Calculated properties

the fcc Cu(111) / C2/m Al8Mo3(010) junction, listed from the bottom up, matched at 16:1 surface cells, strained by up to 2.9%, each crystal's close-packed rows turned from the last one's by 1° | r2SCAN + Landauer transport (remark: this method missed its lab check on sharp joins of pure metals; an idealized interface; sensitive to the cell, as the crystal has few channels; it has moments that may be an artifact) | RA: 28.4 fΩ m² | 1 − T̄ for electrons incident from the lower Cu (T̄ = mean transmission probability): 97.8 % | average reflection probability of electrons arriving from the overlying Al8Mo3: 39.8 % | conductance per area from the Landauer formula: 0.02422 ×10¹⁵ S/m²
MnP-type NiSi(010) / 4 atomic planes of hcp Ru(0001) / MnP-type NiSi(010) junction, written from the bottom layer up, lattice-matched with 3:13:3 surface cells, strains up to 2.8%, close-packed rows misoriented by 3° at the lower interface and 3° at the upper | r2SCAN + Landauer transport (remark: this method missed its lab check on sharp joins of pure metals; an idealized interface; a lower structure may exist) | RA: 3.00 fΩ m² | mean electron reflection probability: 62.2 % | conductance per area from the Landauer formula: 0.2075 ×10¹⁵ S/m²